[r2SCAN+rVV10] gaseous 1-methoxy-2-methyl-2-propanol (Hmmp), O atom (bonded to 2 C), free gas-phase molecule: smallest bond length d(O–C) = 1.41 Å, O-C bond length (max) = 1.42 Å